Calculations on the (001) facet of YInN₂ (I4₁/amd, No. 141) (11.6 Å film) with WC yield an ionization potential of 3.64 eV.
With DFT (PBEsol), we obtain for the (11-20) facet of CdHgSSe (P3m1, No. 156) (6.4 Å film) an ionization potential of 5.82 eV.
Calculations on the (10-10) facet of MgZn₅O₆ (P31m, No. 157) (4.9 Å film) with HSE06@PBE yield an ionization potential of 7.63 eV.
With DFT (PBE), we obtain for the (11-20) facet of CdZnSeTe (R3m, No. 160) (4.4 Å film) an ionization potential of 5.59 eV.
With DFT-LDA, we obtain for an isolated sheet of ZrPI (P3m1, No. 156) (2 layers) (remark: doubtful) an ionization potential of 6.48 eV.
Calculations on the (110) surface of InN (F-43m) (14.3 Å film) with HSE06 hybrid DFT yield an ionization potential of 5.79 eV.
Calculations on the (11-20) facet of Cd₄ZnTe₅ (R3m, No. 160) (6.8 Å film) with r2SCAN meta-GGA yield an ionization potential of 5.51 eV.
Calculations on a sheet of BiSbSe2I2 (Pmc21) (1 layer) with DFT (PBE) yield an ionization potential of 5.98 eV.
With DFT (PBEsol), we obtain for the (001) surface of Ruddlesden-Popper Ba2SnO4 (I4/mmm) (6.6 Å film) an ionization potential of 3.67 eV.
Calculations on an isolated sheet of cadmium chloride (CdCl₂) (R-3m, No. 166) (2 layers) with PBEsol+D3(BJ) yield an ionization potential of 7.96 eV.
Calculations on an isolated sheet of InSbTe₃ (R3m, No. 160) (1 layer) with PBE+D3(BJ) (remark: doubtful) yield an ionization potential of 4.78 eV.
With HSE06@PBE, we obtain for the (101) facet of BaSrCl₄ (P4/mmm, No. 123) (12.3 Å film) an ionization potential of 8.12 eV.